Crystal, Space group, Functional, Remark, Top optical phonon [cm⁻¹]
cubic Ra₂SrTeO₆, Fm3̄m, r2SCAN, without LO-TO splitting, 725
monoclinic TlPb₂O₂Cl₃, C2/m, r2SCAN+rVV10, without LO-TO splitting, 573